DFT results

| compound | case | theory | remark | result |
|---|---|---|---|---|
| a bilayer of α-In2Se3-type Ga2S3 (fourfold side down) in AbBcA AcCbA stacking | sites lettered from the bottom, anions in capitals | r²SCAN+rVV10 | not checked against measurements | energy relative to AbBcA BaAcB stacking 70.34 meV per unit cell; vdW gap d_vdW (atomic plane to atomic plane) 3.809 angstrom; Δφ (electrostatic potential in vacuum, above minus below) -3166.8 mV |
| a bilayer of α-In2Se3-type Ga2Se3 (fourfold side down) in AbBcA CbBaC stacking | sites lettered from the bottom, anions in capitals | optB86b-vdW | not checked against measurements; rough, as the gap is nearly or fully closed; sensitive to the choice of valence shells | energy relative to AbBcA BaAcB stacking 0.74 meV per unit cell; vdW gap d_vdW (atomic plane to atomic plane) 3.159 angstrom |